monoclinic Au3F8 in P21/c, at 300 K by r²SCAN+rVV10 -> median speed (heat carriers along the best direction) 1.2 km/s, median lifetime (heat carriers along the best direction) 8.4 ps
orthorhombic CuGeO3 in Pmma, at 600 K by r²SCAN+rVV10 -> median speed (heat carriers along the worst direction) 1.7 km/s, median lifetime (heat carriers along the worst direction) 5.9 ps
AlSe in P63/mmc, at 600 K by r²SCAN+rVV10 -> median speed (heat carriers along the best direction) 2.1 km/s, median lifetime (heat carriers along the best direction) 17 ps
o'-P2O5 in Pnma, at 300 K by r²SCAN+rVV10 -> median speed (heat carriers along the best direction) 3.4 km/s, median lifetime (heat carriers along the best direction) 3.6 ps
rhombohedral Ni5O8 in R-3m, at 300 K by r²SCAN+U -> median speed (heat carriers along the best direction) 3.4 km/s, median lifetime (heat carriers along the best direction) 16 ps
NaP2 in C2/m, at 600 K by DFT-r2SCAN -> median speed (heat carriers along the worst direction) 1.6 km/s, median lifetime (heat carriers along the worst direction) 1.8 ps
monoclinic GeSe2O6 in P21/c, at 300 K by DFT-r2SCAN -> median speed (heat carriers along the best direction) 2.4 km/s, median lifetime (heat carriers along the best direction) 16 ps
tetragonal SnHgK2Se4 in I-42m, at 300 K by r²SCAN+rVV10 -> median speed (heat carriers along the worst direction) 1.0 km/s, median lifetime (heat carriers along the worst direction) 17 ps